{"formula": "BaSnRuO5", "sg": "P-6m2", "xc": "r²SCAN", "remark": "the magnetic order is undecided", "total magnetic moment per atom [μB per atom]": 0.1}
{"formula": "potassium metavanadate", "sg": "Pbcm", "xc": "r²SCAN", "total magnetic moment per atom [μB per atom]": 0.0}
{"formula": "Pt4Au5P", "sg": "C2/m", "xc": "r²SCAN", "total magnetic moment per atom [μB per atom]": 0.0}
{"formula": "V3O4", "sg": "P2", "xc": "r2SCAN+U", "total magnetic moment per atom [μB per atom]": 0.1}
{"formula": "La4NiSb5", "sg": "P1", "xc": "r2SCAN+rVV10", "total magnetic moment per atom [μB per atom]": 0.0}
{"formula": "MnFe5", "sg": "F-43m", "xc": "revTPSS", "total magnetic moment per atom [μB per atom]": 1.0}
{"formula": "LAMOX", "sg": "P1", "xc": "r²SCAN", "total magnetic moment per atom [μB per atom]": 0.0}
{"formula": "TiVB4", "sg": "P6/mmm", "xc": "r²SCAN", "total magnetic moment per atom [μB per atom]": 0.0}